{"compound": "(110)-oriented SrHN surface", "space_group": "I4mm", "system": "13.2 Å film", "method": "HSE06", "computed smallest direct gap [eV]": 1.868}